{"compound": "SiMe3Cl adsorbed on bare monoclinic HfO2(-111)", "system": "intact molecule, surface coverage 0.76 nm^-2", "method": "r2SCAN+rVV10", "remark": "at best metastable, as a reacted form is lower in r2SCAN+rVV10", "shortest interfacial Cl-Hf bond, adsorbate Cl to substrate Hf [angstrom]": 2.95, "largest Δr(Si–Cl) upon adsorption [angstrom]": 0.047, "largest Δr(Si–C) upon adsorption [angstrom]": -0.012}